{"compound": "Mg2AsN3", "space_group": "Cmc21", "method": "DFT-r2SCAN", "modulus of elasticity in shear [GPa]": 77, "modulus of elasticity [GPa]": 196}
{"compound": "TaCu2RbSe4", "space_group": "Ama2, No. 40", "method": "DFT-r2SCAN", "modulus of elasticity in shear [GPa]": 11, "modulus of elasticity [GPa]": 28}
{"compound": "Pd5HoAs", "space_group": "P4/mmm, No. 123", "method": "DFT-r2SCAN", "modulus of elasticity in shear [GPa]": 53, "modulus of elasticity [GPa]": 141}
{"compound": "Ti4CN3", "space_group": "R-3m, No. 166", "method": "DFT-r2SCAN", "modulus of elasticity in shear [GPa]": 205, "modulus of elasticity [GPa]": 498}
{"compound": "HoLi3P2", "space_group": "P-3m1, No. 164", "method": "r²SCAN+rVV10", "modulus of elasticity in shear [GPa]": 59, "modulus of elasticity [GPa]": 138}
{"compound": "VNiP", "space_group": "Pnma", "method": "DFT-r2SCAN", "modulus of elasticity in shear [GPa]": 107, "modulus of elasticity [GPa]": 268}
{"compound": "Na3HgBi", "space_group": "P21/m", "method": "r²SCAN+rVV10", "modulus of elasticity in shear [GPa]": 11, "modulus of elasticity [GPa]": 28}
{"compound": "HgNa3F7", "space_group": "P1, No. 1", "method": "DFT-r2SCAN", "modulus of elasticity in shear [GPa]": 5, "modulus of elasticity [GPa]": 14}
{"compound": "Y2RuOs3", "space_group": "P63/mmc", "method": "DFT-r2SCAN", "modulus of elasticity in shear [GPa]": 51, "modulus of elasticity [GPa]": 143}
{"compound": "V3Ti2C5", "space_group": "C2/m, No. 12", "method": "DFT-r2SCAN", "modulus of elasticity in shear [GPa]": 214, "modulus of elasticity [GPa]": 518}
{"compound": "GaTiGe", "space_group": "Cmcm, No. 63", "method": "r²SCAN+rVV10", "modulus of elasticity in shear [GPa]": 81, "modulus of elasticity [GPa]": 198}
{"compound": "Nb4N5", "space_group": "I4/m, No. 87", "method": "DFT-r2SCAN", "modulus of elasticity in shear [GPa]": 171, "modulus of elasticity [GPa]": 429}
{"compound": "Ce2Pt3Al5", "space_group": "Cmc21", "method": "DFT-r2SCAN", "modulus of elasticity in shear [GPa]": 49, "modulus of elasticity [GPa]": 128}
{"compound": "Bi2ZnSr", "space_group": "I4/mmm, No. 139", "method": "r²SCAN+rVV10", "modulus of elasticity in shear [GPa]": 22, "modulus of elasticity [GPa]": 56}
{"compound": "VNiF6", "space_group": "R-3, No. 148", "method": "DFT-r2SCAN", "modulus of elasticity in shear [GPa]": 34, "modulus of elasticity [GPa]": 77}
{"compound": "Er6C3Te2", "space_group": "C2/m, No. 12", "method": "DFT-r2SCAN", "modulus of elasticity in shear [GPa]": 51, "modulus of elasticity [GPa]": 127}
{"compound": "L11 CuNi", "observed": "Cu0.5Ni0.5 (alloy, Fm-3m): Young's modulus 200 GPa (film, homogeneous annealed foil, (111) texture, in-plane, microtensile test)", "method": "DFT-r2SCAN", "modulus of elasticity in shear [GPa]": 81, "modulus of elasticity [GPa]": 214}
{"compound": "InZnON", "space_group": "P3m1, No. 156", "method": "DFT-r2SCAN", "modulus of elasticity in shear [GPa]": 47, "modulus of elasticity [GPa]": 127}
{"compound": "Hf2CAs", "space_group": "P63/mmc", "method": "DFT-r2SCAN", "modulus of elasticity in shear [GPa]": 120, "modulus of elasticity [GPa]": 295}
{"compound": "Mg2Sc6N", "space_group": "Fm-3m, No. 225", "method": "DFT-PBEsol", "modulus of elasticity in shear [GPa]": 46, "modulus of elasticity [GPa]": 112}
{"compound": "YLaTe3", "space_group": "Pnma, No. 62", "method": "DFT-r2SCAN", "modulus of elasticity in shear [GPa]": 28, "modulus of elasticity [GPa]": 72}
{"compound": "magnesium metasilicate perovskite", "observed": "shear modulus 184 GPa (perovskite, isotropic aggregate value); MgSiO3 (phase not stated): Young's modulus 90 GPa (ceramic)", "method": "DFT-r2SCAN", "modulus of elasticity in shear [GPa]": 177, "modulus of elasticity [GPa]": 432}
{"compound": "Ga7CdBa2", "space_group": "P-4m2, No. 115", "method": "DFT-r2SCAN", "modulus of elasticity in shear [GPa]": 33, "modulus of elasticity [GPa]": 83}
{"compound": "InSmBa2Se5", "space_group": "Cmc2_1, No. 36", "method": "r²SCAN+rVV10", "modulus of elasticity in shear [GPa]": 23, "modulus of elasticity [GPa]": 57}